Simulation summary

crystal  symmetry  method  remark  hole mass (harmonic mean over directions) [m_e]
Ca1 Cl1 Se1 Tl1  R3m, rhombohedral  r2SCAN meta-GGA  -  0.716
Na1 Nb1 O4 Rb2  I-42m, tetragonal  GGA-PBEsol  doubtful  2.589